Simulation summary

According to r2SCAN, Mn3CrTiZr [P6_3mc] has a mass density of 6.37 g/cc, an E_compound − E_competing phases of 32 meV atom⁻¹, a cohesion energy of 4.02 eV per atom and a total DOS at the Fermi energy of 0.93 per eV per atom.